Computed values

Calculations on an O atom (bonded to 1 In and 3 Zn; 3.32 Å from the defect) at an O vacancy (charge +2; the missing O was bonded to 2 In and 2 Zn; nearest metals Zn at 1.8 Å, In at 2.3 Å, In at 2.3 Å, Zn at 2.8 Å and Ga at 3.3 Å) in amorphous InGaZnO_x (In/Ga/Zn molar ratio 1/1/2) with LAK on r2SCAN geometries (remark: such values missed their lab check; a learned potential made the glass) yield a nuclear quadrupole coupling constant C_Q of ¹⁷O of 1.14 MHz.

Calculations on an O atom (bonded to 3 Ga; 3.23 Å from the defect) at an O vacancy (charge +2; the missing O was bonded to 1 In and 2 Ga; nearest metals Ga at 2.1 Å, In at 2.3 Å, Ga at 3.1 Å, Ga at 3.5 Å and In at 3.6 Å) in a-InGaO (In:Ga = 1:5) with HSE06 on r2SCAN geometries (remark: such values missed their lab check; a learned potential made the glass) yield a nuclear quadrupole coupling constant C_Q of ¹⁷O of 5.28 MHz.

With r2SCAN meta-GGA, we obtain for an O atom (bonded to 2 In and 2 Zn; 2.81 Å from the defect) at an O vacancy holding one H (charge +1; as H on metal; the missing O was bonded to 1 In, 1 Ga and 1 Zn; nearest metals Zn at 1.9 Å, In at 2.2 Å, In at 3.0 Å, Zn at 3.1 Å and Zn at 3.1 Å) in amorphous InGaZnO_x (In/Ga/Zn molar ratio 2/1/3) (remark: such values missed their lab check; a learned potential made the glass; includes a lasting rearrangement of the glass) a nuclear quadrupole coupling constant C_Q of ¹⁷O of -2.23 MHz and an asymmetry parameter of the nuclear quadrupole interaction of 0.81.

With HSE06 on r2SCAN geometries, we obtain for an O atom (bonded to 1 In and 2 Zn; to 1 In and 3 Zn without the defect; 3.02 Å from the defect) at interstitial H (charge +1; as a hydroxyl; nearest metals Zn at 2.4 Å, Zn at 2.4 Å, Zn at 2.5 Å, Zn at 2.7 Å and In at 2.7 Å) in amorphous In-Ga-Zn oxide (In:Ga:Zn = 1:1:4) (remark: such values missed their lab check; a learned potential made the glass; the sign means little, as η is near 1) a nuclear quadrupole coupling constant C_Q of ¹⁷O of 2.94 MHz.